Computed values

Calculations on the gas-phase DEA channel AlH(OH2) + e⁻ → AlH⁻ + H2O with B2GP-PLYP-D3(BJ)//ωB97X-D3(BJ) (remark: not checked against measurements; a structure keeps a stray imaginary mode) yield a thermochemical threshold at 0 K of 0.23 eV.
With rev-vdW-DF2, we obtain for HF* dissociation to F* and H* on the Mo(111) surface a r(F···H) of the scissile bond in the transition structure of 1.18 angstrom, a rigid-slab imaginary frequency at the first-order saddle point, given as a positive number of 914 1/cm, a net atomic Bader charges summed over the adsorbate in the transition state of -0.45 e and a ZPE correction to E_a,fwd of -0.13 eV.
With binary-encounter-Bethe (BEB) theory on Hartree-Fock orbitals with an ωB97M-V threshold, we obtain for gaseous B(iPr)Cl2 (name: dichloro(isopropyl)borane) (remark: not checked against measurements) a total electron-impact ionization cross section at the peak of 15.5 Å² and an E(σ_max) for electron-impact ionization of 74 eV.
Calculations on V_O in a-Ga-Zn-O (Ga:Zn = 5:1) (E_F = E_C, 32 sampled sites capable of trapping electrons) with DD-PBE0 (remark: a learned potential made the glass; not checked against measurements) yield a site fraction with stable q = 0 of 100 %.
Calculations on wurtzite AlN with Gd on 8.33% of the cation sites ((0001) film at +1% biaxial strain, one quasi-random Al44Gd4N48 cell) with r²SCAN (remark: the same calculation in r2SCAN+rVV10 missed its lab check) yield an electromechanical coupling coefficient k_t² of 9.6 %.
With transition-state theory on ωB97M-V//r2SCAN+rVV10, we obtain for HfCl4 adsorbed on a full inhibitor layer of bis(dimethylamino)dimethylsilane (bound by SiMe2(NMe2)2 + H* → SiC4H12N* + C2H7N; 2.0 per nm²) on β-phase Si3N4(0001) covered by 6.0 OH and 6.0 NH per nm² (1.50 nm² surface unit cell) (remark: not checked against measurements; the slab has a lower form; with estimated vibrations) an E_a(molecular desorption, 250 °C) in the Arrhenius rate law of 0.95 eV, a log10 of the molecular desorption rate constant in s⁻¹ at 150 °C of 6.8, a log10 of the molecular desorption rate constant in s⁻¹ at 250 °C of 8.9 and a log10 of the molecular desorption rate constant in s⁻¹ at 350 °C of 10.4.
Calculations on polar orthorhombic (Pca21) ZrO2 with Be on 3.12% of the cation sites and compensating vacancies on 1.56% of the O sites (zero external stress, one special quasi-random Zr31BeO63 cell, domain-wall-free switching with interchange of the spacer and polar layers) with r2SCAN+rVV10 (remark: this method missed its lab check; real films switch at far lower fields) yield a forward intrinsic coercive field (maximum-slope estimate from the switching path) of 7.2 MV/cm and an intrinsic coercive field from the maximum slope of the switching path, backward of 8.6 MV/cm.
With ωB97M-V//ωB97X-D3(BJ), we obtain for the reactant complex of the gas-phase oxidative addition MoCl4 + CH3OH → MoH(CH3O)Cl4 (triplet) (remark: not checked against measurements) an enthalpy change from the free reactants at 298 K of -78.5 kJ mol⁻¹.
With binary-encounter-Bethe (BEB) theory on Hartree-Fock orbitals with an ωB97M-V threshold, we obtain for gaseous MoF4Cl (name: chlorotetrafluoromolybdenum) (remark: not checked against measurements; Hartree-Fock's electronic state may differ from DFT's) a Maxwellian-averaged ionization rate coefficient at an electron temperature of 2 eV of 5.6e-17 m³/s, a Maxwellian-averaged ionization rate coefficient at an electron temperature of 3 eV of 6.1e-16 m³/s, a Maxwellian-averaged ionization rate coefficient at an electron temperature of 5 eV of 5.7e-15 m³/s and a Maxwellian-averaged ionization rate coefficient at an electron temperature of 10 eV of 4.2e-14 m³/s.
With r2SCAN-D4//ωB97X-D3(BJ), we obtain for the gas-phase dissociation WF5(NEt2) → WF4(NEt2) + F (remark: not checked against measurements) a bond dissociation energy at 0 K of 4.83 eV.
Calculations on Hf0.5Zr0.5O2:Ge (Pca2₁, Ge on 6.25% of cation sites) (uniform switching with polar-spacer interchange, (001) film, ε_biax = -2%, one quasirandom Hf15Zr15Ge2O64 cell) with GGA-PBEsol (remark: the same calculation in r2SCAN+rVV10 missed its lab check; real films switch at far lower fields) yield a forward intrinsic coercive field (maximum-slope estimate from the switching path) of 11.3 MV/cm and an intrinsic coercive field from the maximum slope of the switching path, backward of 10.6 MV/cm.
Calculations on the reaction Al(OCH3)2* + F* + Si(CH3)3(OCH3)(g) → Al(OCH3)3* + SiF(CH3)3(g) at a top Al atom (originally bonded to 3 F and 3 O) on fluorinated alpha-Al2O3(0001), 10.2 F/nm² (1.37 nm² cell of a rebuilt version of the surface) with HSE06-D3(BJ)//r2SCAN+rVV10 (remark: not checked against measurements; the starting site has a lower form; the surface has many rebuilt forms, and lower ones may exist) yield a reaction energy ΔE for taking up the ligand of -0.48 eV.
With transition-state theory on r2SCAN+rVV10, we obtain for the reaction C6H6N* + NH3 → aniline + NH2* at a full inhibitor layer of aniline (bound by aniline → C6H6N* + ½ H2; 2.0 per nm²) on bare (110) face of tungsten (1.48 nm² supercell, gas pressure 10 Pa) (remark: this method missed its lab check on layers' densities and losses; a higher saddle may lie on the way; the reference surface relaxed to a lower form) a log10 of the net rate per site in s⁻¹ at 150 °C, ignoring competing reactions of -15.4, a log10 of the net rate per site in s⁻¹ at 250 °C, ignoring competing reactions of -11.1, a log10 of the net rate per site in s⁻¹ at 350 °C, ignoring competing reactions of -8.2 and a log10 of the net rate per site in s⁻¹ at 450 °C, ignoring competing reactions of -6.1.
Calculations on the Σ3 (110)/(114)[1-10] asymmetric tilt grain boundary in CsCl-type IrAl with LAK + Landauer transport (remark: the same calculation in r2SCAN missed its lab check on pure metals' clean boundaries) yield a resistance–area product (RA) of 12.6 fΩ m², an average electron reflection coefficient, incident from the (110) grain of 77.9 %, an average electron reflection coefficient, incident from the (114) grain of 78.1 % and a ballistic Landauer conductance per unit area of 0.06215 ×10¹⁵ S/m².
With r2SCAN+rVV10//rev-vdW-DF2, we obtain for bond cleavage in N2H4* to yield NH2NH* and H* on Rh(111) with an acetylacetonate adlayer of 1.3 ligands nm⁻² (1.57 nm² cell, acac: acetylacetonate) (remark: not checked against measurements; the slab's lower magnetic state isn't used) a reaction energy at infinite separation of the adsorbed species of -0.28 eV.
Calculations on a Ni-on-Mg substitution in rutile MgF2 in P42/mnm, no. 136 with HSE06 (remark: this charge state isn't settled) yield a d_NN(Ni–F) at q = +1 of 1.87 angstrom, an off-center displacement of Ni (charge state +1) of 0.00 angstrom, a d_NN(Ni–F) at q = -1 of 2.05 angstrom and an off-center displacement of Ni (charge state -1) of 0.00 angstrom.